| Crystal | Symmetry | Case | Theory | Remark | Result |
|---|---|---|---|---|---|
| InBiO2 (11-20) surface | No. 166 | 8.4 Å slab | r²SCAN | - | WF 3.87 eV |
| NbAu2Zn3 (101) surface | No. 123 | 5.5 Å slab | HSE06 | - | density of states within about 0.2 eV of the Fermi energy 0.423 states/eV per atom |
| GdAgGe | No. 189 | - | r²SCAN | - | heat of formation -0.67 eV atom⁻¹ |
| CaAgBi | Pnma | - | r²SCAN+D3(BJ)-ATM | - | mean atomic volume 26.1 Å³ per atom |
| In3PAs2 | No. 8 | Va_In[0] defect (site 5 of 6), 36-atom host supercell | r²SCAN | doubtful: the moment doesn't fit the electron count, so bands are partly filled on this k-mesh | net spin magnetisation per cell 1.498 Bohr magnetons; maximum spin magnetic moment on a single atom 0.270 Bohr magnetons |
| Ga6As5N | No. 157 | - | PET-MAD-S 1.6 (machine-learned potential) | - | mean atomic volume 20.4 Å³ per atom |
| Rb2NaRuF6 | No. 225 | Cu_i[0] defect, 30-atom supercell, elemental reference states | PBEsol | - | E_f 3.37 eV |
| Fe2Si3Ge5As3P5 | No. 1 | - | HSE06 | - | optical absorption threshold at 10 per micron 2.489 eV; power reflection coefficient at 589 nm 40.33 %; refractive index n (λ = 589 nm) 4.478; extinction coefficient k at 589 nm 0.093; refractive index n (λ = 193 nm) 2.001; extinction coefficient k at 193 nm 3.333 |
| brownmillerite-type Ca2Al2O5 | - | Na_Ca defect, site fraction 1/8 | AM05 | doubtful: the moment doesn't fit the electron count, so bands are partly filled on this k-mesh | net spin magnetisation per cell 0.778 Bohr magnetons; maximum spin magnetic moment on a single atom 0.113 Bohr magnetons |
| VW (100) surface | No. 129 | 9.2 Å slab | r²SCAN | - | WF 4.06 eV |
| Ca4Au3Bi | R-3m | - | PET-OMat-S (machine-learned potential) | - | bulk elastic modulus 42 GPa |
| Ca2PtO4 (100) surface | No. 55 | 5.7 Å slab | HSE06 | - | calculated VBM–CBM gap 1.39 eV |